Simulation summary

We ran r2SCAN molecular dynamics on the recoil ejection of HfBr2 from the surface of m-HfO2(-111) (bare, then O exchanged for 2 Br, 5.3/nm²) (HfBr2 kicked as a whole normal to and out of the surface, 3 Hf-Br and 1 Hf-O bonds to the surface, Hf lying 2.07 Å below the top atom, 1.31 nm² lateral cell, 0 K) (remark: not checked against measurements) and found that its estimated outward kinetic energy E_k retained by HfBr3O after ejection by a recoil of 12.87 eV is 0.92 eV, its estimated outward kinetic energy E_k retained by HfBr3O after ejection by a recoil of 14.33 eV is 1.66 eV, its estimated outward kinetic energy E_k retained by HfBr3O after ejection by a recoil of 15.12 eV is 0.95 eV and its estimated outward kinetic energy E_k retained by HfBr3O after ejection by a recoil of 15.95 eV is 1.61 eV. We ran TASK on substitutional N on an O site near the amorphous Al2O3/amorphous InGa3Zn2O8 interface (layer: amorphous InGa3Zn2O8, distance from interface 1: 1.1 Å, bonded atoms: 2 Ga + 1 In) (remark: one site in one model; a metastable level in HSE06; includes a wider rearrangement of the stack; not converged with the cell's size; the same calculation in HSE06 missed its lab check) and found that its (+2/+1) charge transition level above the VBM of amorphous InGa3Zn2O8 is 1.43 eV and its (+1/0) charge transition level above the VBM of amorphous InGa3Zn2O8 is 1.15 eV. When interstitial fluorine near the Si(001)/SiO2 interface (model 2) (depth 1.3 Å in Si (interface 1), bonded to 2 Si in charge state +1 and to 1 Si in charge state -1) is calculated with r2SCAN (remark: one site in one model; includes a wider rearrangement of the stack; its rebonding leaves an atom further out short of a bond; the defect moves or rebonds away from this site; its depth differs with its charge; the same calculation in HSE06 missed its lab check), the defect effective U parameter centered on charge state 0 is -0.22 eV. We ran r2SCAN+rVV10//rev-vdW-DF2 on the reaction AlCl3* → AlCl2* + Cl* on Al-terminated RuAl(100) precovered with 2.5 Me-amd per nm² (1.61 nm² cell, Me-amd: N,N'-dimethylacetamidinate) (remark: the same calculation in rev-vdW-DF2 missed its lab check on clean surfaces' barriers; the barrier may be too high, as the path starts above the reactants' lowest state; the saddle has no imaginary mode on a rigid slab; the clean surface's cell may differ in width; the clean surface's value is doubtful) and found that its coverage-induced shift of the transition-state energy from its clean-surface value, both relative to the gas phase is -0.03 eV.